Computed values

CaZr<sub>2</sub>TeO<sub>8</sub> (Cmmm, #65) by SevenNet-l3i5+D3(BJ) (machine-learned potential) -> heat of formation -2.59 eV per atom
La<sub>2</sub>InN (P6<sub>3</sub>/mmc, #194) by HSE06 (remark: doubtful: it includes the strain energy of another functional's geometry) -> heat of formation -0.86 eV per atom
Ag2CS3 (P21/m) by BEEF-vdW -> heat of formation 0.06 eV per atom
CaSn2 (P-3m1) by HSE06 -> heat of formation -0.43 eV per atom
Cd6Te4SSe (Cm) by HSE06 -> heat of formation -0.65 eV per atom
ZrGa (P4/mmm) by r2SCAN -> heat of formation -0.58 eV per atom
Ge<sub>2</sub>W (I4/mmm, #139) by HSE06 -> heat of formation 0.05 eV per atom
Ti<sub>5</sub>Pt<sub>3</sub> (P-4m2, #115) by WC (remark: doubtful: it includes the strain energy of another functional's geometry) -> heat of formation -0.81 eV per atom
ZrTaSi (P-62m, #189) by MACE-MPA-0 (machine-learned potential) -> heat of formation -0.70 eV per atom
Li2CuAs (F-43m) by HSE06 (remark: doubtful: it includes the strain energy of another functional's geometry) -> heat of formation -0.60 eV per atom
ordered Mg<sub>0.2</sub>Hg<sub>0.8</sub>Se<sub>0.4</sub>Te<sub>0.6</sub> (I-4m2, #119) by r2SCAN -> heat of formation -0.37 eV per atom
RbLi2BiCl6 (R-3) by AM05 -> heat of formation -1.73 eV per atom